Compound, Space group, Functional, Result
MgSe2, "C2/m, monoclinic", r2SCAN+rVV10, hole effective mass along [10−1] 0.11 mₑ; effective mass of holes at an angle of 14° to [101] 1.3 mₑ; effective mass of holes in the b direction 1.6 mₑ
Ag5RbS3, "P-62c, hexagonal", r²SCAN, mh (∥ ab) 0.92 mₑ; hole effective mass along the c axis 2.6 mₑ
Mg2BaP2, "P-3m1, trigonal", r2SCAN+rVV10, mh (∥ ab) 0.64 mₑ; hole effective mass along the c axis 0.86 mₑ
CaAgF3, Pnma, r²SCAN, mh* along a 5.1 mₑ; hole effective mass along the c axis 9.3 mₑ